Simulation summary

*Al(CH$_{3}$)$_{3}$Cl → *Al(CH$_{3}$)$_{3}$ + *Cl over Ni(111) | harmonic transition-state theory on RPBE//rev-vdW-DF2 (remark: a bond is so stretched that an adsorbate may be little more than its pieces; further bonds break past the saddle) | log10 of the forward rate constant in s⁻¹ at 200 °C: 9.7 | log10 of the forward rate constant in s⁻¹ at 300 °C: 10.3 | log10 of the forward rate constant in s⁻¹ at 400 °C: 10.6
one Na atom on free-standing pristine monolayer 1H-WSe2, at 2% biaxial tension | HSE06+rVV10 on r2SCAN+rVV10 geometries (remark: not checked against measurements) | permeation barrier across the sheet, referenced to the landing site: 4.92 eV
regular C-C bond with an added N atom near the SiO$_{2}$/polar-face 4H-SiC interface (model 4), 1.1 Å inside 4H-SiC from interface 1, SiO$_{2}$/4H-SiC on the (0001) Si face | HSE (remark: one site in one model; the defect moves or rebonds away from this site) | net spin magnetic moment in charge state -1: 0.00 Bohr magnetons | nearest-neighbour distance of the N atom (N–H), q = -1: 1.013 angstrom | IAO partial charge on N (charge state -1): -0.52 e
bare Ta(110), C atom (in C2H5Ga; bonded to 2 H, C and Ga) of reacted GaEt3 (split into C2H5Ga (on Ta), C2H5 (on Ta), C2H4 (on Ta) and H (on Ta)), coverage 0.81 per nm² | r2SCAN ΔSCF on r2SCAN+rVV10 geometries (remark: not checked against measurements; other products may be lower; a charge-transfer final state, so the main line may lie higher) | core-level C 1s binding-energy shift (relative to C bonded to 2 H, C and Ga in gaseous GaEt3, after adding the adsorbate-free surface's work function): -0.78 eV | final-state (screening) part of the C 1s shift (relative to C bonded to 2 H, C and Ga in gaseous GaEt3, after adding the adsorbate-free surface's work function): -2.04 eV